Computed values

crystal, space group, functional, Fermi-level DOS including spin-orbit effects [per eV per atom]
Hg2LuGd, "P4/mmm, no. 123", r²SCAN, 0.74